Crystal  System  Method  Remark  ω(O-H), harmonic stretch [cm^-1]  Interatomic distance of the O–H bond [Å]  Bader charge of the hydrogen atom [e]
low-density a-InGaZnO4 (5.24 g/cm³) with interstitial H  defect charge -1, hydroxyl bridging Zn and In via its O, with bonds of 2.05 and 2.15 Å respectively, H to next O 2.09 Å  r2SCAN meta-GGA  a learned potential made the glass; this method's wavenumbers just missed their lab check  3630  0.971  0.59